DFT results

[DFT (r2SCAN)] Cs2MnFeC6N6 in Fm-3m: bulk modulus = 55 GPa